Simulation summary

* Ba-alloyed SrTiO$_3$ perovskite with 1 Ba on the Sr sublattice per 4 formula units, stress-free, space group Pmm2, pseudocubic axes a ≤ b ≤ c: DFT (LDA) (remark: the same calculation in r2SCAN+rVV10 missed its lab check; a lower form of the perovskite cell exists; the cell is polar, so this may be a frozen ferroelectric's response; its symmetry isn't settled; omits the quantum motion that keeps real SrTiO3 non-polar) wavenumber of the soft transverse optical phonon polarised along a 29 cm-1, b-axis soft-mode frequency 72 cm-1, soft phonon frequency for polarization along c 72 cm-1, fractional soft-mode contribution to ε$_{ion}$ along a 0.99, proportion of the ionic dielectric response along b arising from the soft phonon 0.60, fractional soft-mode contribution to ε$_{ion}$ along c 0.60
* rutile-type TiO$_2$, 0% biaxially strained (110) layer, P42/mnm symmetry, axes in the ideal rutile setting, a ≤ b: r2SCAN+rVV10 (remark: this method missed its lab check; r2SCAN+rVV10 missed a lab check of how strain shifts anatase's soft mode; undoped rutile TiO2 comes out much too soft) wavenumber of the soft transverse optical phonon polarised along a 110 cm-1, b-axis soft-mode frequency 110 cm-1, soft phonon frequency for polarization along c 106 cm-1, fractional soft-mode contribution to ε$_{ion}$ along a 0.49, proportion of the ionic dielectric response along b arising from the soft phonon 0.49, fractional soft-mode contribution to ε$_{ion}$ along c 1
* a (100) superlattice of rutile TiO2 and GeO2, 2 and 1 cation planes in turn, stress-free, space group Pnnm, the ideal rutile cell's axes: DFT-PBEsol (remark: the same calculation in r2SCAN+rVV10 missed its lab check; undoped rutile TiO2 comes out much too soft) wavenumber of the soft transverse optical phonon polarised along a 234 cm-1, b-axis soft-mode frequency 160 cm-1, soft phonon frequency for polarization along c 102 cm-1, fractional soft-mode contribution to ε$_{ion}$ along a 0.76, proportion of the ionic dielectric response along b arising from the soft phonon 0.13, fractional soft-mode contribution to ε$_{ion}$ along c 0.80
* anatase TiO2 with 1 Y for Ti and 1 Ta for Ti in 16 formula units, lowest arrangement found, stress-free, space group P1, the ideal anatase cell's axes a ≤ b: DFT (LDA) (remark: the same calculation in r2SCAN+rVV10 missed its lab check; the cell is polar, so this may be a frozen ferroelectric's response) wavenumber of the soft transverse optical phonon polarised along a 36 cm-1, b-axis soft-mode frequency 248 cm-1, soft phonon frequency for polarization along c 320 cm-1, fractional soft-mode contribution to ε$_{ion}$ along a 0.38, proportion of the ionic dielectric response along b arising from the soft phonon 0.43, fractional soft-mode contribution to ε$_{ion}$ along c 0.25
* Ba-alloyed SrHfO$_3$ perovskite with 2 Ba on the Sr sublattice per 8 formula units, unstressed P21/m structure, one quasi-random configuration, a ≤ b ≤ c in pseudocubic notation: r2SCAN+rVV10 (remark: this method missed its lab check) wavenumber of the soft transverse optical phonon polarised along a 128 cm-1, b-axis soft-mode frequency 121 cm-1, soft phonon frequency for polarization along c 211 cm-1, fractional soft-mode contribution to ε$_{ion}$ along a 0.20, proportion of the ionic dielectric response along b arising from the soft phonon 0.14, fractional soft-mode contribution to ε$_{ion}$ along c 0.32
* rock-salt MgO with 4 Be for Mg in 16 formula units, one quasi-random cell, (001) film clamped to the lattice of NbN, space group P1, pseudocubic axes a ≤ b: r2SCAN+rVV10 (remark: this method missed its lab check; the rock-salt cell is far from its ideal form; r2SCAN+rVV10 missed a lab check of how strain shifts anatase's soft mode) wavenumber of the soft transverse optical phonon polarised along a 102 cm-1, b-axis soft-mode frequency 102 cm-1, soft phonon frequency for polarization along c 176 cm-1, fractional soft-mode contribution to ε$_{ion}$ along a 0.16, proportion of the ionic dielectric response along b arising from the soft phonon 0.12, fractional soft-mode contribution to ε$_{ion}$ along c 0.15
* perovskite SrTiO3 with 1 Hf for Ti in 4 formula units, (110) film at +2% biaxial strain, space group P1, pseudocubic axes a ≤ b: DFT-PBEsol (remark: the same calculation in r2SCAN+rVV10 missed its lab check; for one orientation of the dopants; the cell is polar, so this may be a frozen ferroelectric's response; r2SCAN+rVV10 missed a lab check of how strain shifts anatase's soft mode; omits the quantum motion that keeps real SrTiO3 non-polar) wavenumber of the soft transverse optical phonon polarised along a 38 cm-1, b-axis soft-mode frequency 154 cm-1, soft phonon frequency for polarization along c 56 cm-1, fractional soft-mode contribution to ε$_{ion}$ along a 0.32, proportion of the ionic dielectric response along b arising from the soft phonon 0.11, fractional soft-mode contribution to ε$_{ion}$ along c 0.12
* rutile-type TiO$_2$ incorporating 3 Sc on the Ti sublattice and 1 Sc in the interstices per 12 formula units, most stable configuration found, cell and ions fully relaxed, P1 symmetry, ideal rutile axes (a ≤ b): DFT (LDA) (remark: the same calculation in r2SCAN+rVV10 missed its lab check; the rutile cell can't hold a distortion that may lower it; undoped rutile TiO2 comes out much too soft) wavenumber of the soft transverse optical phonon polarised along a 84 cm-1, b-axis soft-mode frequency 60 cm-1, soft phonon frequency for polarization along c 100 cm-1, fractional soft-mode contribution to ε$_{ion}$ along a 0.16, proportion of the ionic dielectric response along b arising from the soft phonon 0.12, fractional soft-mode contribution to ε$_{ion}$ along c 0.12
* anatase TiO2 with 2 Al for Ti and 1 Mo for Ti in 16 formula units, lowest arrangement found, stress-free, space group P-4m2, the ideal anatase cell's axes a ≤ b: r2SCAN+rVV10 (remark: this method missed its lab check) wavenumber of the soft transverse optical phonon polarised along a 214 cm-1, b-axis soft-mode frequency 214 cm-1, soft phonon frequency for polarization along c 260 cm-1, fractional soft-mode contribution to ε$_{ion}$ along a 0.21, proportion of the ionic dielectric response along b arising from the soft phonon 0.21, fractional soft-mode contribution to ε$_{ion}$ along c 0.13
* perovskite SrZrO3, (001) film at -3% biaxial strain, space group P21/m, pseudocubic axes a ≤ b: DFT (LDA) (remark: the same calculation in r2SCAN+rVV10 missed its lab check; r2SCAN+rVV10 missed a lab check of how strain shifts anatase's soft mode) wavenumber of the soft transverse optical phonon polarised along a 137 cm-1, b-axis soft-mode frequency 85 cm-1, soft phonon frequency for polarization along c 95 cm-1, fractional soft-mode contribution to ε$_{ion}$ along a 0.19, proportion of the ionic dielectric response along b arising from the soft phonon 0.13, fractional soft-mode contribution to ε$_{ion}$ along c 0.20
* Sc-doped anatase TiO$_2$ with 1 Sc on the Ti sublattice and 1 H at interstitial sites per 8 f.u., lowest in energy of the configurations sampled, Cm structure relaxed to zero stress, undistorted anatase axes a ≤ b: DFT-PBEsol (remark: the same calculation in r2SCAN+rVV10 missed its lab check) wavenumber of the soft transverse optical phonon polarised along a 123 cm-1, b-axis soft-mode frequency 64 cm-1, soft phonon frequency for polarization along c 339 cm-1, fractional soft-mode contribution to ε$_{ion}$ along a 0.11, proportion of the ionic dielectric response along b arising from the soft phonon 0.14, fractional soft-mode contribution to ε$_{ion}$ along c 0.54
* rutile-type TiO$_2$, P21/c phase in a (101) film epitaxially constrained to the RuO$_2$ lattice, referred to ideal rutile axes: r2SCAN+rVV10 (remark: this method missed its lab check; r2SCAN+rVV10 missed a lab check of how strain shifts anatase's soft mode; undoped rutile TiO2 comes out much too soft) wavenumber of the soft transverse optical phonon polarised along a 115 cm-1, b-axis soft-mode frequency 147 cm-1, soft phonon frequency for polarization along c 115 cm-1, fractional soft-mode contribution to ε$_{ion}$ along a 0.76, proportion of the ionic dielectric response along b arising from the soft phonon 0.94, fractional soft-mode contribution to ε$_{ion}$ along c 0.42
* rutile TiO$_2$ with 2 Ti replaced by Lu and 1 oxygen vacancy in a supercell of 12 formula units, zero-stress geometry in Pm, lowest-energy atomic arrangement found, directions of the perfect rutile cell, taking a ≤ b: DFT-PBEsol (remark: the same calculation in r2SCAN+rVV10 missed its lab check; the rutile cell can't hold a distortion that may lower it; the cell is polar, so this may be a frozen ferroelectric's response; undoped rutile TiO2 comes out much too soft) wavenumber of the soft transverse optical phonon polarised along a 183 cm-1, b-axis soft-mode frequency 183 cm-1, soft phonon frequency for polarization along c 111 cm-1, fractional soft-mode contribution to ε$_{ion}$ along a 0.11, proportion of the ionic dielectric response along b arising from the soft phonon 0.11, fractional soft-mode contribution to ε$_{ion}$ along c 0.10
* SrTiO$_3$ perovskite (1 Mg_Ti + 1 O vacancy per 4 f.u.), configuration: lowest-energy found, stress: none, space group: Pm, axes: pseudocubic (a ≤ b ≤ c): DFT (LDA) (remark: the same calculation in r2SCAN+rVV10 missed its lab check; the cell is polar, so this may be a frozen ferroelectric's response; omits the quantum motion that keeps real SrTiO3 non-polar) wavenumber of the soft transverse optical phonon polarised along a 131 cm-1, b-axis soft-mode frequency 51 cm-1, soft phonon frequency for polarization along c 48 cm-1, fractional soft-mode contribution to ε$_{ion}$ along a 0.19, proportion of the ionic dielectric response along b arising from the soft phonon 0.41, fractional soft-mode contribution to ε$_{ion}$ along c 0.63
* anatase-type GeO$_2$, SG I41/amd, σ$_{ij}$ = 0, ideal anatase axes, a ≤ b: r2SCAN+rVV10 (remark: this method missed its lab check) wavenumber of the soft transverse optical phonon polarised along a 322 cm-1, b-axis soft-mode frequency 322 cm-1, soft phonon frequency for polarization along c 527 cm-1, fractional soft-mode contribution to ε$_{ion}$ along a 0.69, proportion of the ionic dielectric response along b arising from the soft phonon 0.69, fractional soft-mode contribution to ε$_{ion}$ along c 1
* Be-doped rock-salt MgO (1 Be replacing Mg in 16 formula units), (111) film at +1% biaxial strain, space group Cm, pseudocubic axes a ≤ b ≤ c: DFT (LDA) (remark: the same calculation in r2SCAN+rVV10 missed its lab check; r2SCAN+rVV10 missed a lab check of how strain shifts anatase's soft mode) wavenumber of the soft transverse optical phonon polarised along a 380 cm-1, b-axis soft-mode frequency 380 cm-1, soft phonon frequency for polarization along c 380 cm-1, fractional soft-mode contribution to ε$_{ion}$ along a 0.16, proportion of the ionic dielectric response along b arising from the soft phonon 0.17, fractional soft-mode contribution to ε$_{ion}$ along c 0.17
* rutile TiO$_2$ with 4 Ta_Ti + 1 V_Ti per 16 f.u., most stable configuration found, cell and ions fully relaxed, C2 symmetry, ideal rutile axes (a ≤ b): DFT-PBEsol (remark: the same calculation in r2SCAN+rVV10 missed its lab check; the rutile cell can't hold a distortion that may lower it; functionals disagree on whether it's polar; the cell is polar, so this may be a frozen ferroelectric's response; undoped rutile TiO2 comes out much too soft) wavenumber of the soft transverse optical phonon polarised along a 56 cm-1, b-axis soft-mode frequency 56 cm-1, soft phonon frequency for polarization along c 63 cm-1, fractional soft-mode contribution to ε$_{ion}$ along a 0.18, proportion of the ionic dielectric response along b arising from the soft phonon 0.18, fractional soft-mode contribution to ε$_{ion}$ along c 0.25
* Hf-alloyed BaTiO$_3$ perovskite with 3 Hf on the Ti sublattice per 8 formula units, single SQS realization, lattice and atoms fully relaxed at zero pressure, Cm, axes a$_{pc}$ ≤ b$_{pc}$ ≤ c$_{pc}$: DFT (LDA) (remark: the same calculation in r2SCAN+rVV10 missed its lab check; the cell is polar, so this may be a frozen ferroelectric's response) wavenumber of the soft transverse optical phonon polarised along a 135 cm-1, b-axis soft-mode frequency 155 cm-1, soft phonon frequency for polarization along c 155 cm-1, fractional soft-mode contribution to ε$_{ion}$ along a 0.13, proportion of the ionic dielectric response along b arising from the soft phonon 0.21, fractional soft-mode contribution to ε$_{ion}$ along c 0.21
* Be-doped rock-salt MgO (5 Be replacing Mg in 16 formula units), one quasirandom arrangement, vanishing stress tensor, sp. gr. P1, pseudocubic directions labeled so that a ≤ b ≤ c: DFT (LDA) (remark: the same calculation in r2SCAN+rVV10 missed its lab check) wavenumber of the soft transverse optical phonon polarised along a 136 cm-1, b-axis soft-mode frequency 210 cm-1, soft phonon frequency for polarization along c 351 cm-1, fractional soft-mode contribution to ε$_{ion}$ along a 0.39, proportion of the ionic dielectric response along b arising from the soft phonon 0.09, fractional soft-mode contribution to ε$_{ion}$ along c 0.10
* perovskite phase of LaAlO$_3$, (111) layer biaxially strained by -2%, C2/m space group, pseudocubic axes a, b, c sorted from shortest to longest: r2SCAN+rVV10 (remark: this method missed its lab check; its symmetry isn't settled; r2SCAN+rVV10 missed a lab check of how strain shifts anatase's soft mode) wavenumber of the soft transverse optical phonon polarised along a 180 cm-1, b-axis soft-mode frequency 180 cm-1, soft phonon frequency for polarization along c 180 cm-1, fractional soft-mode contribution to ε$_{ion}$ along a 0.40, proportion of the ionic dielectric response along b arising from the soft phonon 0.24, fractional soft-mode contribution to ε$_{ion}$ along c 0.22
* coherent, periodic (001) multilayer of perovskite-phase SrTiO$_3$ and CaZrO$_3$, 1 and 1 cation planes in turn, stress-free, space group Pc, pseudocubic axes a ≤ b: DFT (LDA) (remark: the same calculation in r2SCAN+rVV10 missed its lab check; the cell is polar, so this may be a frozen ferroelectric's response; omits the quantum motion that keeps real SrTiO3 non-polar) wavenumber of the soft transverse optical phonon polarised along a 55 cm-1, b-axis soft-mode frequency 55 cm-1, soft phonon frequency for polarization along c 55 cm-1, fractional soft-mode contribution to ε$_{ion}$ along a 0.20, proportion of the ionic dielectric response along b arising from the soft phonon 0.20, fractional soft-mode contribution to ε$_{ion}$ along c 0.55
* perovskite BaZrO3 with 2 Ca for Ba in 8 formula units, one quasi-random cell, stress-free, space group Pmm2, pseudocubic axes a ≤ b ≤ c: r2SCAN+rVV10 (remark: this method missed its lab check; the perovskite cell's tilts and polarity may come from its cation order; the cell is polar, so this may be a frozen ferroelectric's response) wavenumber of the soft transverse optical phonon polarised along a 63 cm-1, b-axis soft-mode frequency 141 cm-1, soft phonon frequency for polarization along c 73 cm-1, fractional soft-mode contribution to ε$_{ion}$ along a 0.30, proportion of the ionic dielectric response along b arising from the soft phonon 0.24, fractional soft-mode contribution to ε$_{ion}$ along c 0.13
* rutile TiO2 with 2 In for Ti and 2 F for O in 8 formula units, lowest arrangement found, stress-free, space group Amm2, the ideal rutile cell's axes a ≤ b: DFT (LDA) (remark: the same calculation in r2SCAN+rVV10 missed its lab check; undoped rutile TiO2 comes out much too soft) wavenumber of the soft transverse optical phonon polarised along a 197 cm-1, b-axis soft-mode frequency 197 cm-1, soft phonon frequency for polarization along c 147 cm-1, fractional soft-mode contribution to ε$_{ion}$ along a 0.61, proportion of the ionic dielectric response along b arising from the soft phonon 0.61, fractional soft-mode contribution to ε$_{ion}$ along c 0.16
* Sr$_4$Ti$_3$O$_{10}$ (Ruddlesden-Popper), stress-free, space group Cmce, the ideal Ruddlesden-Popper cell's axes a ≤ b: r2SCAN+rVV10 (remark: this method missed its lab check; the soft mode is very sensitive to the pseudopotentials; its symmetry isn't settled) wavenumber of the soft transverse optical phonon polarised along a 72 cm-1, b-axis soft-mode frequency 72 cm-1, soft phonon frequency for polarization along c 181 cm-1, fractional soft-mode contribution to ε$_{ion}$ along a 0.25, proportion of the ionic dielectric response along b arising from the soft phonon 0.25, fractional soft-mode contribution to ε$_{ion}$ along c 0.30
* B-doped, O-deficient anatase TiO$_2$ (2 B_Ti + 1 V_O in 8 f.u.), most stable configuration found, fully relaxed cell, P1 symmetry, ideal anatase axes with a ≤ b: r2SCAN+rVV10 (remark: this method missed its lab check; the anatase cell is probably only metastable) wavenumber of the soft transverse optical phonon polarised along a 113 cm-1, b-axis soft-mode frequency 284 cm-1, soft phonon frequency for polarization along c 445 cm-1, fractional soft-mode contribution to ε$_{ion}$ along a 0.11, proportion of the ionic dielectric response along b arising from the soft phonon 0.13, fractional soft-mode contribution to ε$_{ion}$ along c 0.15
* Sn-alloyed BaTiO$_3$ perovskite with 7 Sn on the Ti sublattice per 8 formula units, one quasi-random cell, stress-free, space group Pm-3m, pseudocubic axes a ≤ b ≤ c: r2SCAN+rVV10 (remark: this method missed its lab check) wavenumber of the soft transverse optical phonon polarised along a 131 cm-1, b-axis soft-mode frequency 131 cm-1, soft phonon frequency for polarization along c 131 cm-1, fractional soft-mode contribution to ε$_{ion}$ along a 0.11, proportion of the ionic dielectric response along b arising from the soft phonon 0.11, fractional soft-mode contribution to ε$_{ion}$ along c 0.11
* perovskite CaZrO3, (001) film at +1% biaxial strain, space group P21/m, pseudocubic axes a ≤ b: DFT (LDA) (remark: the same calculation in r2SCAN+rVV10 missed its lab check; r2SCAN+rVV10 missed a lab check of how strain shifts anatase's soft mode) wavenumber of the soft transverse optical phonon polarised along a 119 cm-1, b-axis soft-mode frequency 77 cm-1, soft phonon frequency for polarization along c 172 cm-1, fractional soft-mode contribution to ε$_{ion}$ along a 0.22, proportion of the ionic dielectric response along b arising from the soft phonon 0.67, fractional soft-mode contribution to ε$_{ion}$ along c 0.14
* perovskite SrTiO3 with 1 La for Sr and 1 Na for Sr in 8 formula units, lowest arrangement found, stress-free, space group P-4m2, pseudocubic axes a ≤ b ≤ c: DFT (LDA) (remark: the same calculation in r2SCAN+rVV10 missed its lab check; functionals disagree on whether it's polar; omits the quantum motion that keeps real SrTiO3 non-polar) wavenumber of the soft transverse optical phonon polarised along a 50 cm-1, b-axis soft-mode frequency 50 cm-1, soft phonon frequency for polarization along c 66 cm-1, fractional soft-mode contribution to ε$_{ion}$ along a 0.47, proportion of the ionic dielectric response along b arising from the soft phonon 0.47, fractional soft-mode contribution to ε$_{ion}$ along c 0.13
* a (100) superlattice of rutile TiO2 and HfO2, 1 and 1 cation planes in turn, stress-free, space group Cmm2, the ideal rutile cell's axes: r2SCAN+rVV10 (remark: this method missed its lab check; the cell is polar, so this may be a frozen ferroelectric's response; undoped rutile TiO2 comes out much too soft) wavenumber of the soft transverse optical phonon polarised along a 195 cm-1, b-axis soft-mode frequency 195 cm-1, soft phonon frequency for polarization along c 299 cm-1, fractional soft-mode contribution to ε$_{ion}$ along a 0.39, proportion of the ionic dielectric response along b arising from the soft phonon 0.39, fractional soft-mode contribution to ε$_{ion}$ along c 0.95
* perovskite phase of SrTiO$_3$, (001) film at +3% biaxial strain, space group Ima2, pseudocubic axes a ≤ b: DFT-PBEsol (remark: the same calculation in r2SCAN+rVV10 missed its lab check; the cell is polar, so this may be a frozen ferroelectric's response; r2SCAN+rVV10 missed a lab check of how strain shifts anatase's soft mode; omits the quantum motion that keeps real SrTiO3 non-polar) wavenumber of the soft transverse optical phonon polarised along a 65 cm-1, b-axis soft-mode frequency 65 cm-1, soft phonon frequency for polarization along c 67 cm-1, fractional soft-mode contribution to ε$_{ion}$ along a 0.26, proportion of the ionic dielectric response along b arising from the soft phonon 0.26, fractional soft-mode contribution to ε$_{ion}$ along c 0.15
* superlattice of alternating rutile TiO$_2$ and HfO$_2$ layers in the (001) orientation, 1 and 3 cation planes in turn, stress-free, space group Cmmm, the ideal rutile cell's axes a ≤ b: r2SCAN+rVV10 (remark: this method missed its lab check; undoped rutile TiO2 comes out much too soft) wavenumber of the soft transverse optical phonon polarised along a 182 cm-1, b-axis soft-mode frequency 182 cm-1, soft phonon frequency for polarization along c 90 cm-1, fractional soft-mode contribution to ε$_{ion}$ along a 0.37, proportion of the ionic dielectric response along b arising from the soft phonon 0.37, fractional soft-mode contribution to ε$_{ion}$ along c 0.27
* rutile TiO$_2$ with 2 Ti replaced by Al and 1 oxygen vacancy in a supercell of 16 formula units, lowest-energy ordering sampled, (110) thin film, 50% of the misfit with MoO$_2$ accommodated elastically, Cm structure, undistorted rutile axes labeled so that a ≤ b: DFT (LDA) (remark: the same calculation in r2SCAN+rVV10 missed its lab check; the rutile cell can't hold a distortion that may lower it; for one orientation of the dopants; the cell is polar, so this may be a frozen ferroelectric's response; r2SCAN+rVV10 missed a lab check of how strain shifts anatase's soft mode; undoped rutile TiO2 comes out much too soft) wavenumber of the soft transverse optical phonon polarised along a 70 cm-1, b-axis soft-mode frequency 70 cm-1, soft phonon frequency for polarization along c 74 cm-1, fractional soft-mode contribution to ε$_{ion}$ along a 0.34, proportion of the ionic dielectric response along b arising from the soft phonon 0.34, fractional soft-mode contribution to ε$_{ion}$ along c 0.51